With rev-vdW-DF2, we obtain for In in place of one Ni atom 0.2 Å below the Al/Ni-terminated NiAl(110) surface (In relaxes off the site) a height h of In above the top atoms of the bare surface of 1.04 Å, a distance of In from the ideal lattice position of 1.24 Å, an In–Al nearest-neighbour distance of 2.80 Å, an In–Ni nearest-neighbour distance of 3.07 Å, an AIM atomic charge q_In of -0.27 e and a maximal displacement magnitude among host atoms of 0.13 Å.

With rev-vdW-DF2, we obtain for In_Si in the topmost plane of tetragonal MoSi2(112) (Si termination) a height h of In above the top atoms of the bare surface of 0.58 Å, a distance of In from the ideal lattice position of 0.63 Å, an In–Mo nearest-neighbour distance of 2.79 Å, an In–Si nearest-neighbour distance of 2.85 Å, an AIM atomic charge q_In of 0.32 e and a maximal displacement magnitude among host atoms of 0.26 Å.

Calculations on In in place of one Cu atom in the top plane of the Cu(100) surface with rev-vdW-DF2 yield a height h of In above the top atoms of the bare surface of 0.57 Å, a distance of In from the ideal lattice position of 0.57 Å, an In–Cu nearest-neighbour distance of 2.65 Å, an AIM atomic charge q_In of 0.32 e and a maximal displacement magnitude among host atoms of 0.05 Å.

With rev-vdW-DF2, we obtain for indium incorporated at one Si lattice site 1.9 Å beneath the PtSi(011) surface (Si-terminated) (crystal axes b, a, c in order of increasing length) a height h of In above the top atoms of the bare surface of -1.97 Å, a distance of In from the ideal lattice position of 0.13 Å, an In–Pt nearest-neighbour distance of 2.63 Å, an In–Si nearest-neighbour distance of 2.88 Å, an AIM atomic charge q_In of 0.72 e and a maximal displacement magnitude among host atoms of 0.25 Å.

With rev-vdW-DF2, we obtain for one indium atom replacing a host atom 2.0 Å beneath the (111) face of ferromagnetic nickel a height h of In above the top atoms of the bare surface of -1.91 Å, a distance of In from the ideal lattice position of 0.08 Å, an In–Ni nearest-neighbour distance of 2.52 Å, an AIM atomic charge q_In of 0.54 e, a change in the slab's magnetic moment of -2.5 μB and a maximal displacement magnitude among host atoms of 0.19 Å.

With rev-vdW-DF2, we obtain for In in place of one Si atom 1.9 Å below the Si-terminated TaSi2(10-12) surface a height h of In above the top atoms of the bare surface of -1.84 Å, a distance of In from the ideal lattice position of 0.07 Å, an In–Si nearest-neighbour distance of 2.67 Å, an In–Ta nearest-neighbour distance of 2.70 Å, an AIM atomic charge q_In of -0.09 e and a maximal displacement magnitude among host atoms of 0.39 Å.

With rev-vdW-DF2, we obtain for In in place of one Nb atom 0.7 Å below the Si-terminated NbSi2(10-12) surface (In relaxes off the site) a height h of In above the top atoms of the bare surface of 0.03 Å, a distance of In from the ideal lattice position of 0.89 Å, an In–Si nearest-neighbour distance of 2.84 Å, an In–Nb nearest-neighbour distance of 3.11 Å, an AIM atomic charge q_In of 0.39 e and a maximal displacement magnitude among host atoms of 1.12 Å.